DFT results

low-cristobalite SiO₂ (101) facet terminated by single silanols at 4.9/nm², Mo atom (in C6H16MoN3; bonded to 3 N, and to O of the surface) of the adsorbed product of the step O-Mo(NtBu)2(NMe2)* → O-Mo(NtBu)(NMe2)(NH)* + Me2C=CH2 (earlier: Mo(NtBu)2(NMe2)2 binds at O-H and loses NMe2 as HNMe2), areal coverage of 0.61 per square nanometer / HSE06 ΔSCF on r2SCAN+rVV10 geometries (remark: its lab check passed, but had no case like this; its calibration, in a metal, may not carry over; the product may have lower forms; less sure for a transition metal in a compound) / Mo 3d5/2 core ionization energy (relative to the vacuum level of the surface with no adsorbate, calibrated using one experimental peak): 237.15 eV